First-principles data

* Mn at the Σ5 (310)[001] symmetric tilt grain boundary in fcc Cu, one solute atom per 0.81 nm²: r²SCAN (remark: not checked against measurements) energy change on moving the solute from a substitutional site in bulk Cu to the free-surface site where cleavage leaves it -0.15 eV